According to r2SCAN+rVV10, a shorted capacitor of polar (Pca21) Hf0.5Zr0.5O2 (001) on Ti-ended TiN(111) and under Ta-ended TaN(111) (8 cation planes thick, ordered alloy, rock-salt TiN and rock-salt TaN strained to fit the film, abrupt single-domain model, polarization counted from cubic fluorite, polarized away from the top interface, planes counted from the interface that the polarization points away from) (remark: not checked against measurements; an electrode reconstructed; the film became distorted at an interface) has a density of states at the Fermi level in cation plane 1 of 0.28 per eV per cation, a density of states at the Fermi level in cation plane 2 of 0.016 per eV per cation, a density of states at the Fermi level in cation plane 3 of 0.0019 per eV per cation, a density of states at the Fermi level in cation plane 4 of 0.00033 per eV per cation, a density of states at the Fermi level in cation plane 5 of 0.0011 per eV per cation and a density of states at the Fermi level in cation plane 6 of 0.014 per eV per cation.
According to CCSD(T)//ωB97X-D3(BJ), the gas-phase ion-pair dissociation e⁻ + TaF$_{5}$(NH$_{3}$) → TaF$_{4}$(NH$_{3}$)⁺ + F⁻ + e⁻ (remark: not checked against measurements) has a thermochemical threshold energy at 0 K of 9.47 eV.
According to G0W0@ωB97X-D3(BJ)//ωB97X-D3(BJ), gaseous Al(NEtMe)2 (name: bis(ethylmethylamido)aluminium) (remark: not checked against measurements) has a binding energy of occupied level 13 (counted from the highest, with levels of like energy grouped) of 15.9 eV, a binding energy of occupied level 14 (counted from the highest, with levels of like energy grouped) of 16.6 eV, a binding energy of occupied level 15 (counted from the highest, with levels of like energy grouped) of 19.3 eV, a binding energy of occupied level 16 (counted from the highest, with levels of like energy grouped) of 21.6 eV, a binding energy of occupied level 17 (counted from the highest, with levels of like energy grouped) of 23.7 eV and a binding energy of occupied level 18 (counted from the highest, with levels of like energy grouped) of 27.1 eV.
According to r2SCAN, a Cl$_{\mathrm{i}}$-Bi$_{\mathrm{Si}}$ pair in c-Si (net spin 0 μB at charge +2 and 1 μB at charge +1) (remark: one charge is never the lowest (negative U); the pair isn't bound at some charges; from an extrapolated curve; such values missed their lab check) has a relaxation energy (charge +1, from the geometry of charge +2) of 0.08 eV and a Huang Rhys factor (charge +1, from the geometry of charge +2) of 6.2.
According to binary-encounter-Bethe (BEB) theory on Hartree-Fock orbitals with an ωB97M-V threshold, gaseous GeH2(OMe)2 (name: dimethoxygermane) (remark: this method missed its lab check) has a peak total electron-impact ionization cross section of 12.4 Å².
According to r2SCAN, a Ga atom (bonded to 5 O; 2.45 Å from the defect) at an O vacancy holding one H (charge +1; as H on metal; the missing O was bonded to 3 In and 1 Ga; nearest metals In at 2.1 Å, In at 2.1 Å, Ga at 2.4 Å, In at 2.6 Å and In at 3.6 Å) in amorphous In-Ga oxide (In:Ga = 3:1) (remark: such values missed their lab check; a learned potential made the glass) has a quadrupole coupling C_Q of ⁷¹Ga of 38.0 MHz and a field-gradient asymmetry η of 0.13.
According to r2SCAN+rVV10, a single Ir adatom on Al(111) under 3% of biaxial tension (remark: this method missed its lab check on metal adatoms; the adatom is metastable, as it's lower once it enters or rearranges the surface; it's partly embedded in the top layer) has an adsorption energy from the free atom (negative if bound) of -7.325 eV.
At the r2SCAN on HSE06 geometries level, S on C's site next to interstitial O in 4H-SiC (P63mc) (4H polytype, charge +1, spin 1/2, on the quasi-cubic site of C, about C1 symmetry) (remark: this charge is never the stable one) shows a net spin on all the C atoms of 0.79 electrons, a net spin on all the O atoms of 0.12 electrons, a net spin on all the S atoms of 0.00 electrons and a net spin on all the Si atoms of 0.09 electrons.